compound & case & theory & remark & change in enthalpy on reaction, ΔH, at 298 K [eV] \\
\hline
reaction Rh(hfac)(CO)2(g) + 5/2 chd(g) → Rh(s) + 5/2 C6H6(g) + 2 CF3CHO(g) + 2 CO(g) + CH4(g) & chd: 1,3-cyclohexadiene, hfac: hexafluoroacetylacetonate & CCSD(T) with measured sublimation enthalpies & - & -0.33 \\
reaction Ru(cod)(CO)3(g) + 1/9 (CH3)3CNH2(g) → Ru(s) + 59/18 CH3CCH(g) + 3/2 CO2(g) + 1/9 HCN(g) & cod: 1,5-cyclooctadiene & ωB97M(2) with measured sublimation enthalpies & the same calculation in ωB97M-V missed its lab check & 4.92 \\
reaction MoO2Br2(g) + CH3OH(g) → Mo(s) + HCHO(g) + O2(g) + 2 HBr(g) & - & CCSD(T) with measured sublimation enthalpies & - & 5.54 \\
reaction 1/2 [IrCl3]2(g) + 3/2 H2(g) → Ir(s) + 3 HCl(g) & - & ωB97M-V with measured sublimation enthalpies & this method missed its lab check & -2.50 \\